Simulation summary

- WMo2Se6, point defect Mo_{Se}⁰ (next to 2 Mo and 1 W) in a sheet, 27-site supercell: PBEsol distance between the outermost atomic planes 3.625 Å, average outward movement of the atoms coordinating the defect site -0.017 Å, largest atomic shift in the host crystal 0.127 Å
- NbMo2Se4Te2, point defect Te_{Se}⁰ (next to 2 Mo and 1 Nb) in a sheet, 27-site supercell: r2SCAN distance between the outermost atomic planes 3.956 Å, average outward movement of the atoms coordinating the defect site 0.027 Å, largest atomic shift in the host crystal 0.106 Å
- Ga3TeSeS, Al substituting for Ga (next to 1 Ga, 1 S and 2 Te) in a sheet, 5.56% Al: HSE06 distance between the outermost atomic planes 4.980 Å, mean distance between the dopant and its 4 nearest neighbours 2.494 Å, relative change in area per atom 0.078 %
- Pd2Se3, point defect Pd_{Se}⁰ (3-fold site) in a sheet, 20-site supercell: r2SCAN distance between the outermost atomic planes 3.889 Å, average outward movement of the atoms coordinating the defect site -0.113 Å, largest atomic shift in the host crystal 0.580 Å
- TiS3 (titanium trisulphide), point defect Ti_{S}⁰ (3-fold site) in a sheet, 32-site supercell: HSE06 distance between the outermost atomic planes 5.936 Å, largest atomic shift in the host crystal 1.057 Å